Computed values

a-Al₂O₃/β-Ga₂O₃(-201), O atom (bonded to 3 Ga at 1.88 to 1.97 Å; 4.8 Å from the defect's centre; 1.4 Å into the β-Ga2O3 from the interface) at an O vacancy (charge 0; 6.0 Å into the β-Ga2O3 from the interface) in a stack by HSE06 hybrid DFT (remark: one small model of the interface; the glass has partly ordered) → O IAO charge (ground state) -0.77 e
HfO₂ on (001) silicon, O atom (bonded to 1 Si at 1.61 Å and 1 Hf at 1.98 Å with an angle of 155°; 3.2 Å from the defect's centre; 0.9 Å into the amorphous HfO2 from the interface) at a Si dangling bond (backed by three Si) (charge 0; spin moment 1 μB; 0.7 Å into the Si from the interface) in a stack by HSE06 hybrid DFT (remark: one small model of the interface) → O IAO charge (ground state) -0.84 e
amorphous InGa₃Zn₂O₈ capped with amorphous HfO₂, O atom (bonded to 1 H at 0.97 Å, 1 Ga at 1.95 Å, 1 Hf at 2.25 Å and 1 In at 2.29 Å; bonded to the added H; 2.0 Å into the amorphous InGa3Zn2O8 from the interface) at a Ga vacancy with added 3 H (charge 0; 2.5 Å into the amorphous InGa3Zn2O8 from the interface) in a stack by HSE06 hybrid DFT (remark: one small model of the interface) → O IAO charge (ground state) -0.72 e
SiO₂ on (110) silicon, O atom (bonded to 3 Si at 1.75 to 1.81 Å; 2.5 Å from the defect's centre; 0.4 Å into the Si from the interface) at interstitial H (charge +1; 0.1 Å into the amorphous SiO2 from the interface) in a stack by HSE06 hybrid DFT (remark: one small model of the interface) → O IAO charge (ground state) -0.82 e